Simulation summary

crystal	space group	system	theory	remark	result
RhCu	No. 141	-	optPBE-vdW	-	bulk elastic modulus 185 GPa
Cu4In2Al2S6TeSe	No. 1	-	DFT-r2SCAN	-	mh* (harmonic average over directions) 0.489 m₀
TiFeNiZn	No. 216	-	DFT-r2SCAN	-	electronic density of states near the Fermi level (within about 0.2 eV) 0.259 states/eV per atom; average electron speed at the Fermi level 2.620 10⁵ m/s
MgAl10O16	No. 160	uniaxial strain ∥ [1-100]: -0.8%	DFT-HSE06	-	cell volume per atom 9.2 Å³ per atom
NaBaAs	No. 189	-	DFT-HSE06	-	enthalpy of formation -1.01 eV/atom
Sb2GaP2As	No. 107	-	DFT (LDA)	-	enthalpy of formation 0.07 eV/atom
Sc2N3	No. 164	-	PET-OMat-S (machine-learned potential)	-	cell volume per atom 11.7 Å³ per atom
Fe6AlGe	No. 187	AFM, alternating (0001) planes	optPBE-vdW	-	electronic density of states near the Fermi level (within about 0.2 eV) 1.308 states/eV per atom; spin polarisation of the electronic states near the Fermi level 0.28 %; largest atomic spin magnetic moment 1.777 μB; total energy with respect to the ferromagnetically initialised solution 124.5 meV per Fe atom
Ba2Mg4CoPt	No. 6	-	MACE-MPA-0 (machine-learned potential)	-	cell volume per atom 26.9 Å³ per atom
Ce2O2S	P-3m1	-	optB86b-vdW+U	-	largest atomic spin magnetic moment 0.975 μB
Pt3ZnPbSb	No. 8	-	DFT-PBEsol	-	electronic density of states near the Fermi level (within about 0.4 eV) 0.369 states/eV per atom; relative energy vs. Amm2 ordering -9.183 meV per atom
Cr2Ga2S5	No. 194	-	r2SCAN+rVV10	-	electronic density of states near the Fermi level (within about 0.4 eV) 0.347 states/eV per atom; spin polarisation of the electronic states near the Fermi level 72.02 %; largest atomic spin magnetic moment 3.739 μB
V3TeSe	No. 63	-	r2SCAN+D3(BJ)	-	enthalpy of formation -0.42 eV/atom
Ge3SeTe2	No. 59	+2.4% strain along [100], no Poisson relaxation	DFT-r2SCAN	-	E_strained − E_unstrained 4.028 meV per atom; uniaxial stress σ (positive in tension) 2.200 GPa
La2GaTe	No. 123	-	DFT (LDA)	doubtful: it includes the strain energy of another functional's geometry	relative energy E_rel (reference: Cmcm structure) 75.28 meV per atom
LiYbSn	No. 187	-	MACE-MPA-0 (machine-learned potential)	-	cell volume per atom 24.6 Å³ per atom